First-principles data

RPA@PBEsol run on ScCo3B in Pm-3m (remark: doubtful: it includes the strain energy of another functional's geometry) finished: formation energy from the elements = -0.30 eV atom⁻¹
LDA run on TiRuGa in #74 (remark: doubtful: it includes the strain energy of another functional's geometry) finished: formation energy from the elements = -0.37 eV atom⁻¹